Simulation summary

| Compound | Symmetry | experiment | Functional | Remark | Result |
|---|---|---|---|---|---|
| trigonal RhS14Ti3V4 | P3 | - | r2SCAN | - | largest atomic magnetic moment 1.69 μ_B; J_s 0.20 T; FM stabilisation energy against the most favourable competing order 12 meV per magnetic atom |
| monoclinic CoHf3Si3 | C2/m | - | r2SCAN | - | largest atomic magnetic moment 0.80 μ_B; J_s 0.00 T; absolute value of the spin polarization at E_F 0.00 %; FM stabilisation energy against the most favourable competing order -12 meV per magnetic atom |
| cubic Be4CoIr3 | Im-3m | - | r2SCAN | - | largest atomic magnetic moment 1.38 μ_B; J_s 0.00 T; absolute value of the spin polarization at E_F 0.00 %; FM stabilisation energy against the most favourable competing order -98 meV per magnetic atom |
| cubic Ba2La2Sb3 | I213 | - | r2SCAN+rVV10 | - | largest atomic magnetic moment 0.20 μ_B; J_s 0.04 T; absolute value of the spin polarization at E_F 76 %; FM stabilisation energy against the most favourable competing order 16 meV per magnetic atom |
| tetragonal CaGd2O3 | I4/mmm | - | r2SCAN | - | largest atomic magnetic moment 6.96 μ_B; J_s 0.00 T; absolute value of the spin polarization at E_F 0.00 %; FM stabilisation energy against the most favourable competing order -49 meV per magnetic atom |
| monoclinic Ni3O15Se4 | C2/c | - | r2SCAN+U+rVV10 | the magnetic order is undecided | largest atomic magnetic moment 1.72 μ_B; J_s 0.00 T; FM stabilisation energy against the most favourable competing order -8 meV per magnetic atom |
| CrB-type GaLa | Cmcm | - | r2SCAN | - | largest atomic magnetic moment 0.03 μ_B; J_s 0.02 T; absolute value of the spin polarization at E_F 42 % |
| monoclinic Ba2Bi3Gd3O13Te | C2/m | - | r2SCAN | the magnetic order is undecided | largest atomic magnetic moment 6.88 μ_B; J_s 0.00 T; FM stabilisation energy against the most favourable competing order -2 meV per magnetic atom |
| tetragonal CoPdPt2 | P4/mmm | - | r2SCAN | - | largest atomic magnetic moment 2.27 μ_B; J_s 0.63 T; absolute value of the spin polarization at E_F 51 %; FM stabilisation energy against the most favourable competing order 9 meV per magnetic atom |
| monoclinic Li3Mo4O8 | P2 | - | r2SCAN+U | - | largest atomic magnetic moment 1.71 μ_B; J_s 0.00 T; FM stabilisation energy against the most favourable competing order -156.7 meV per magnetic atom |
| orthorhombic GeMnRh | Pnma | - | r2SCAN | - | largest atomic magnetic moment 3.90 μ_B; J_s 1.02 T; absolute value of the spin polarization at E_F 3 %; FM stabilisation energy against the most favourable competing order 26 meV per magnetic atom |
| hexagonal Al2CLiV2 | P63/mmc | - | r2SCAN+rVV10 | the magnetic order is undecided | largest atomic magnetic moment 0.12 μ_B; J_s 0.08 T; absolute value of the spin polarization at E_F 3 %; FM stabilisation energy against the most favourable competing order 4 meV per magnetic atom |
| HgMnTe3O12 | R-3 | - | r2SCAN+U | - | largest atomic magnetic moment 2.71 μ_B; J_s 0.00 T; FM stabilisation energy against the most favourable competing order -2 meV per magnetic atom |
| monoclinic Cu8HfO24Ta7 | P2 | - | r2SCAN | the magnetic order is undecided | largest atomic magnetic moment 0.14 μ_B; J_s 0.02 T; absolute value of the spin polarization at E_F 100 % |
| triclinic B2Cu3O6 | P-1 | - | r2SCAN+U+rVV10 | - | largest atomic magnetic moment 0.75 μ_B; J_s 0.00 T; FM stabilisation energy against the most favourable competing order -12 meV per magnetic atom |
| orthorhombic Cu3Se2 | Imma | - | r2SCAN | the magnetic order is undecided | largest atomic magnetic moment 0.05 μ_B; J_s 0.03 T; absolute value of the spin polarization at E_F 10 %; FM stabilisation energy against the most favourable competing order 0.0 meV per magnetic atom |
| LaNiO3 | Pnma | - | r2SCAN | - | largest atomic magnetic moment 0.98 μ_B; J_s 0.21 T; absolute value of the spin polarization at E_F 100 %; FM stabilisation energy against the most favourable competing order 12 meV per magnetic atom |
| rhombohedral S24V13 | R-3 | - | r2SCAN | - | largest atomic magnetic moment 1.84 μ_B; J_s 0.30 T; FM stabilisation energy against the most favourable competing order 13 meV per magnetic atom |
| orthorhombic LaO6Ru2Sr | Pmn21 | - | r2SCAN | - | largest atomic magnetic moment 0.88 μ_B; J_s 0.28 T; absolute value of the spin polarization at E_F 100 %; FM stabilisation energy against the most favourable competing order 41 meV per magnetic atom |
| monoclinic GdHg30LiS24Se8 | Cm | - | r2SCAN+rVV10 | the magnetic order is undecided | largest atomic magnetic moment 6.97 μ_B; J_s 0.05 T; FM stabilisation energy against the most favourable competing order 0.0 meV per magnetic atom |
| orthorhombic Ru2ThY | Amm2 | - | r2SCAN | the magnetic order is undecided | largest atomic magnetic moment 0.17 μ_B; J_s 0.03 T; absolute value of the spin polarization at E_F 7 %; FM stabilisation energy against the most favourable competing order 1 meV per magnetic atom |
| rhombohedral magnesium ferrite | R-3m | MgFe2O4 (spinel, Fd-3m): ordered moment = 3.89 μB (for Fe, Fe3+ on tetrahedral A site, 14 mol% Mg on A sites, neutron diffraction), saturation magnetisation = 0.14 T | r2SCAN+U+rVV10 | - | largest atomic magnetic moment 3.67 μ_B; J_s 0.00 T; FM stabilisation energy against the most favourable competing order -174.6 meV per magnetic atom |
| cubic Cu2Ni3Sc | P213 | - | r2SCAN | the magnetic order is undecided | largest atomic magnetic moment 0.22 μ_B; J_s 0.08 T; absolute value of the spin polarization at E_F 49 %; FM stabilisation energy against the most favourable competing order 3 meV per magnetic atom |
| Cu3Al4O8 | P21/c | - | r2SCAN+U | the magnetic order is undecided | largest atomic magnetic moment 0.71 μ_B; J_s 0.00 T; FM stabilisation energy against the most favourable competing order 0.0 meV per magnetic atom |